DFT-r2SCAN predicts that interstitial C in CaRu2B2 (I4/mmm) has a change in the cell's net magnetic moment due to a single carbon interstitial of 0.00 Bohr magnetons.
DFT-r2SCAN predicts that the C interstitial in hexagonal ordered Hf0.75Zr0.25N (P63/mmc) has a change in the cell's net magnetic moment due to a single carbon interstitial of 0.00 Bohr magnetons.
DFT-r2SCAN predicts that the C interstitial in tetragonal ordered Ge0.5Si0.5S2 (I-4) has a change in the cell's net magnetic moment due to a single carbon interstitial of 0.00 Bohr magnetons.
DFT-r2SCAN predicts that interstitial C in Ba2Hf3O8 (C2/m) has a change in the cell's net magnetic moment due to a single carbon interstitial of 2 Bohr magnetons.
DFT-r2SCAN gives interstitial C in Hf4TiN5 (R-3m) a change in the cell's net magnetic moment due to a single carbon interstitial of 0.00 Bohr magnetons.